hybrid DFT (HSE06) predicts that amorphous In_5Ga_1Zn_3O_x (remark: a learned potential made the glass; this method's gaps are too narrow, to judge by measurements; larger cells give narrower gaps) has a theoretical gap with tail states of 2.14 eV.

TASK predicts that amorphous In_3Al_1Zn_2O_x (remark: a learned potential made the glass; not checked against measurements; this method's gaps are too narrow, to judge by measurements on In-Ga-Zn oxides; larger cells give narrower gaps) has a theoretical gap with tail states of 2.30 eV.

hybrid DFT (HSE06) gives amorphous In_4Ga_1Sn_1O_x (remark: a learned potential made the glass; not checked against measurements; this method's gaps are too narrow, to judge by measurements on In-Ga-Zn oxides; larger cells give narrower gaps) a theoretical gap with tail states of 2.17 eV.

HISS gives amorphous In-Zn-O (In:Zn = 1:3) (remark: a learned potential made the glass; larger cells give narrower gaps) a theoretical gap with tail states of 2.94 eV.

HSE06 on r²SCAN+rVV10 cells gives amorphous WO3 (remark: a learned potential made the glass) a theoretical gap with tail states of 3.70 eV.

HSE06 on r²SCAN+rVV10 cells predicts that amorphous SiO2 with one OH group to six Si (remark: the glass is a bond-switching model) has a theoretical gap with tail states of 7.50 eV.

hybrid DFT (HSE06) gives amorphous In-Nb oxide (In:Nb = 5:1) (remark: a learned potential made the glass; not checked against measurements; this method's gaps are too narrow, to judge by measurements on In-Ga-Zn oxides; larger cells give narrower gaps) a theoretical gap with tail states of 2.71 eV.

DD-RSH-CAM (Thomas-Fermi range) gives amorphous In-Zn-O (In:Zn = 1:5) (remark: a learned potential made the glass; this method's gaps are too wide, to judge by measurements; larger cells give narrower gaps) a theoretical gap with tail states of 3.61 eV.

HISS gives amorphous In-Sn-Zn oxide (In:Sn:Zn = 4:1:1) (remark: a learned potential made the glass; not checked against measurements; larger cells give narrower gaps) a theoretical gap with tail states of 2.87 eV.

PBEsol on r²SCAN+rVV10 cells gives amorphous SiOₓ with x = 1.75 (remark: the glass is a bond-switching model) a theoretical gap with tail states of 4.38 eV.

HSE06 on r²SCAN+rVV10 cells gives amorphous SiOCN with 11% H (remark: the glass is a bond-switching model) a theoretical gap with tail states of 5.63 eV.

hybrid DFT (HSE06) predicts that amorphous InGaZnO4 (cooled at 3 K/ps) (remark: a learned potential made the glass; this method's gaps are too narrow, to judge by measurements; larger cells give narrower gaps) has a theoretical gap with tail states of 2.59 eV.

hybrid DFT (HSE06) predicts that amorphous In_3Hf_1Zn_2O_x (remark: a learned potential made the glass; not checked against measurements; this method's gaps are too narrow, to judge by measurements on In-Ga-Zn oxides; larger cells give narrower gaps) has a theoretical gap with tail states of 2.50 eV.

DD-PBE0 on r²SCAN+rVV10 cells predicts that amorphous Al3O3N (remark: a learned potential made the glass) has a theoretical gap with tail states of 5.99 eV.

hybrid DFT (HSE06) gives amorphous In-Zn-O (In:Zn = 1:2) (remark: a learned potential made the glass; this method's gaps are too narrow, to judge by measurements; larger cells give narrower gaps) a theoretical gap with tail states of 2.04 eV.

G0W0@r²SCAN predicts that amorphous In_3Ga_1Zn_2O_x (remark: a learned potential made the glass; larger cells give narrower gaps) has a theoretical gap with tail states of 2.52 eV.

DD-PBE0 on r²SCAN+rVV10 cells predicts that borosilicate glass with four B to 15 Si (remark: the glass is a bond-switching model) has a theoretical gap with tail states of 10.54 eV.

G0W0@r²SCAN gives amorphous In-Ga-O (In:Ga = 1:5) (remark: a learned potential made the glass; larger cells give narrower gaps) a theoretical gap with tail states of 3.72 eV.

DD-RSH-CAM (Thomas-Fermi range) gives amorphous In_1Ga_3Zn_6O_x (remark: a learned potential made the glass; this method's gaps are too wide, to judge by measurements; larger cells give narrower gaps) a theoretical gap with tail states of 4.53 eV.

DD-PBE0 on r²SCAN+rVV10 cells gives amorphous AlN (remark: a learned potential made the glass) a theoretical gap with tail states of 4.12 eV.

DD-RSH-CAM (Thomas-Fermi range) predicts that amorphous In-Si-O (In:Si = 5:1) (remark: a learned potential made the glass; not checked against measurements; this method's gaps are too wide, to judge by measurements on In-Ga-Zn oxides; larger cells give narrower gaps) has a theoretical gap with tail states of 4.03 eV.

DD-PBE0 predicts that amorphous In_1Ga_3Zn_2O_x (remark: a learned potential made the glass; larger cells give narrower gaps) has a theoretical gap with tail states of 3.97 eV.

G0W0@r²SCAN gives amorphous In_2Ga_2Zn_1O_x (remark: a learned potential made the glass; larger cells give narrower gaps) a theoretical gap with tail states of 2.97 eV.

HISS gives amorphous In-Ga-Zn oxide (In:Ga:Zn = 1:4:1) (remark: a learned potential made the glass; larger cells give narrower gaps) a theoretical gap with tail states of 3.92 eV.

DD-RSH-CAM (Thomas-Fermi range) gives amorphous In-Ga-Zn oxide (In:Ga:Zn = 1:1:4) (remark: a learned potential made the glass; this method's gaps are too wide, to judge by measurements; larger cells give narrower gaps) a theoretical gap with tail states of 4.14 eV.

DD-RSH-CAM (Thomas-Fermi range) gives amorphous In-Ga-Zn oxide (In:Ga:Zn = 1:2:1) (remark: a learned potential made the glass; this method's gaps are too wide, to judge by measurements; larger cells give narrower gaps) a theoretical gap with tail states of 4.59 eV.

r²SCAN on r²SCAN+rVV10 cells predicts that amorphous MgAl2O4 (remark: a learned potential made the glass) has a theoretical gap with tail states of 4.29 eV.

DD-RSH-CAM (Thomas-Fermi range) predicts that amorphous Sn-Zn-O (Sn:Zn = 1:2) (remark: a learned potential made the glass; not checked against measurements; this method's gaps are too wide, to judge by measurements on In-Ga-Zn oxides; larger cells give narrower gaps) has a theoretical gap with tail states of 4.09 eV.

r²SCAN+rVV10 predicts that amorphous Hf2Si2O5N2 (remark: a learned potential made the glass) has a theoretical gap with tail states of 3.44 eV.

G0W0@r²SCAN predicts that amorphous In-Ga-Zn oxide (In:Ga:Zn = 2:1:1) (remark: a learned potential made the glass; larger cells give narrower gaps) has a theoretical gap with tail states of 2.69 eV.

HSE06 on r²SCAN+rVV10 cells gives amorphous Ge2As3Se5 (remark: a learned potential made the glass) a theoretical gap with tail states of 1.78 eV.

HSE06 on r²SCAN+rVV10 cells predicts that borophosphosilicate glass with three B and two P to 14 Si (remark: the glass is a bond-switching model) has a theoretical gap with tail states of 7.01 eV.